Calculated properties

hybrid DFT (HSE06) predicts that CuHg2AlSe3S in Cm, monoclinic has a calculated band gap Eg of 1.02 eV.

BLYP gives Sr2CaSnTe2Se2 in P2/m a calculated band gap Eg of 1.80 eV.

DFT-PBEsol predicts that Sr2CuO2Cl in R-3m has a calculated band gap Eg of 2.39 eV.

r2SCANh predicts that Sc3AlN4 in Pmmn (remark: doubtful) has a calculated band gap Eg of 1.20 eV.

LAK predicts that In2Al2N3As in Pmm2, orthorhombic (lattice parameters set to Ga2Al2N3As values) has a calculated band gap Eg of 0.00 eV.

r2SCAN+SOC predicts that SrInAlTe4 in P4/nbm, tetragonal (lattice parameters set to BaInAlTe4 values) has a calculated band gap Eg of 1.14 eV.

r2SCAN+D3(BJ)-ATM gives Al6As5Sb in P-4m2, tetragonal a calculated band gap Eg of 1.42 eV.

hybrid DFT (HSE06) gives MnGe2I6 in C2/m, monoclinic a calculated band gap Eg of 2.93 eV.

hybrid DFT (HSE06) gives PdAu2Zn2 in R-3m, rhombohedral (at 4.5 gigapascals) a calculated band gap Eg of 0.00 eV.

hybrid DFT (HSE06) gives ZrTi2CuN in P4/mmm, tetragonal a calculated band gap Eg of 0.00 eV.

Measurements on CuInSe2 (phase not stated) find a band gap of 1.04 eV (direct, p-type). HSE12s predicts that CuInSe2 in I-42m, tetragonal has a calculated band gap Eg of 2.23 eV.

DD-RSH-CAM gives ordered Cd0.75Hg0.25S0.5Se0.5 in P3m1, trigonal a calculated band gap Eg of 1.32 eV.